{"formula": "non-crystalline Ga-Zn oxide of metal composition Ga:Zn = 2:1", "case": "Zn atom (bonded to 4 O; 2.91 Å from the defect) at interstitial H (charge -1; as a hydroxyl; nearest metals Ga at 2.5 Å, Ga at 2.5 Å, Zn at 2.9 Å, Ga at 3.0 Å and Ga at 3.2 Å)", "xc": "LAK on r²SCAN geometries", "remark": "such values missed their lab check; a learned potential made the glass; metals trap two of the electrons, and in HSE06 such forms are almost never as stable as charge +1; includes a lasting rearrangement of the glass", "⁶⁷Zn quadrupole coupling C_Q (eQV_zz/h) [MHz]": -35.2}
{"formula": "monoclinic hafnium(IV) oxide", "case": "B dopant on a Hf site (B_Hf), net spin 1 μB at charge 0 and 0 μB at charge -1", "xc": "r2SCAN meta-GGA", "remark": "it has rearranged away from the named sites", "mass-weighted atomic displacement between the relaxed 0 and -1 charge states [amu^½ Å]": 2.88, "peak atomic displacement for the 0/-1 charge-state pair [Å]": 0.15}
{"formula": "non-crystalline Ga-Zn oxide of metal composition Ga:Zn = 1:5", "case": "O atom (bonded to 4 Zn; 3.26 Å from the defect) at an O vacancy (charge +2; the missing O was bonded to 1 Ga and 3 Zn; nearest metals Zn at 2.3 Å, Zn at 2.4 Å, Ga at 2.7 Å, Zn at 2.7 Å and Zn at 3.2 Å)", "xc": "LAK on r²SCAN geometries", "remark": "such values missed their lab check; a learned potential made the glass", "nuclear quadrupole coupling constant C_Q of ¹⁷O [MHz]": -1.67}
{"formula": "3-layer stack of BN in Ab Bc Ca stacking", "case": "sites lettered from the bottom, anions in capitals, doped by two symmetric gates, carriers at 300 K, atoms held fixed, steps are vacuum above minus below, each extrapolated to the plane midway between the outermost atoms", "xc": "DFT-LDA", "remark": "the same calculation in r2SCAN+rVV10 missed its lab check", "step in electrostatic potential with 3×10¹³ free holes per cm² [mV]": 28.7, "step in electrostatic potential with 1×10¹³ free holes per cm² [mV]": 136.2, "step in electrostatic potential with 0.3×10¹³ free holes per cm² [mV]": 243.5, "built-in potential step without free carriers [mV]": 299.0}
{"formula": "pristine W(110)", "case": "reaction Zr(NMe2)4 → C8H23N4Zr* + H* (by C-H scission; Zr(NMe2)4 = tetrakis(dimethylamido)zirconium) at a full inhibitor layer of butanethiol (bound by BuSH → C4H9* + S* + ½ H2; 2.7 per nm²), 1.48 nm² cell, gas at 10 Pa", "xc": "transition-state theory on optB88-vdW//r²SCAN+rVV10", "remark": "not checked against measurements; assumes that the H is carried off; with estimated vibrations", "log10 of the site-normalized net reaction rate in s⁻¹ at 150 °C, with competing channels neglected": -0.6, "log10 of the site-normalized net reaction rate in s⁻¹ at 250 °C, with competing channels neglected": -1.9, "log10 of the site-normalized net reaction rate in s⁻¹ at 350 °C, with competing channels neglected": -2.7}
{"formula": "Si–N bond-breaking reaction between H₂SO₄ and Si(NH₂)₂(OH)-NHSiH₃ (silicon nitride in the cluster approximation) under aqueous conditions", "case": "3 further explicit waters, etchant at 1 mol/L, its parts already together, associative path", "xc": "ωB97M-V/C-PCM//B3LYP-D4", "remark": "this method missed its lab check", "Gibbs free energy of the third intermediate (adduct) relative to the separated reactants at 25 °C [kJ/mol]": -92.9, "free energy ΔG of the fourth reaction intermediate referenced to infinitely separated reactants (adduct, 25 °C) [kJ/mol]": -68.9, "Gibbs energy of the fifth transition state relative to the separated reactants (Si-O forms, 25 °C) [kJ/mol]": -47.9, "ΔG(INT5, adduct) at 25 °C relative to separated reactants [kJ/mol]": -109.2, "Gibbs energy ΔG of transition state 6 (silicon–nitrogen bond cleavage) at 25 °C referenced to the reactants at infinite separation [kJ/mol]": -90.1, "ΔGPC relative to isolated reactants (T = 25 °C) [kJ/mol]": -121.7}
{"formula": "amorphous Al2O3 with 7.2 OH per nm²", "case": "reaction O-[C4H12NSi]* + MoCp2H2 → O-MoH(C5H5)2* + [C4H12NSi]H (MoCp2H2 = bis(cyclopentadienyl)dihydridomolybdenum) at a full inhibitor layer of bis(dimethylamino)dimethylsilane (bound by SiMe2(NMe2)2 + H* → SiC4H12N* + C2H7N; 1.8 per nm²), less one molecule per cell,, 1.11 nm² cell, gas at 10 Pa", "xc": "transition-state theory on optB88-vdW//r²SCAN+rVV10", "remark": "not checked against measurements; from a constrained structure, not a true saddle; one patch of a glass that a learned potential made; the slab has a lower form; with estimated vibrations", "decadic logarithm of the rate coefficient in s⁻¹ for reaction out of the adsorbed state at 250 °C": -16.8}
{"formula": "H-covered Si(001)-2×1, strained by −1.5% in its plane", "case": "reaction H(g) + H* → H2(g) (abstraction by a radical) at a surface Si atom, 2.29 nm² cell", "xc": "r²SCAN+rVV10", "remark": "this method missed its lab check on barriers; no saddle was found", "barrier height with respect to the start of the path [eV]": 0.00}
{"formula": "dissociation of SiIOC(CH₃)(CHC(CH₃)(O))* into acac* and SiI* on Si-terminated IrSi(011) (b < a < c setting)", "case": "acac: acetylacetonate", "xc": "r²SCAN+rVV10//rev-vdW-DF2", "remark": "the same calculation in rev-vdW-DF2 missed its lab check; a much lower path may exist", "activation energy from the adsorbed reactant [eV]": 1.51}
{"formula": "wurtzite gallium mononitride", "case": "N vacancy complexed with a Sc dopant on a Ga site (V_N–Sc_Ga), net spin 1 μB at charge 0 and 2 μB at charge -1", "xc": "DD-r²SCAN", "remark": "the spin is unsure; such values missed their lab check", "vertical optical transition energy for electron ionization at q = -1 [eV]": 1.04, "vertical emission energy for radiative capture of a hole by the defect in charge state -1 [eV]": 2.65}
{"formula": "gas-phase ligand exchange between ZnCl₂ and BH₃ to form ZnHCl and BH₂Cl", "xc": "ωB97X-D3(BJ)", "entropy of reaction at 298 K and 1 bar [J/(mol K)]": 16.6, "ΔZPVE from reactants to products [kJ/mol]": 0.1}
{"formula": "slab model of the tetragonal Hf₀.₅Zr₀.₅O₂ (101) surface (P42/nmc, free-standing, 2 cation layers)", "case": "indexed on a 3.6 × 3.6 × 5.2 Å cell, Hf and Zr in alternate planes, in-plane lattice relaxed, with areas as cut, bare", "xc": "PBEsol on r²SCAN+rVV10 geometries", "remark": "not checked against measurements; the film left that phase as it relaxed, and what it became depends on the search", "surface excess energy per unit area relative to the parent crystal, averaged over both sides [J/m2]": 0.793, "energy above the bulk monoclinic (P21/c) polymorph [meV per cation]": 664.6, "vacuum-level difference ΔE_vac between the two sides (absolute value) [eV]": 0.00}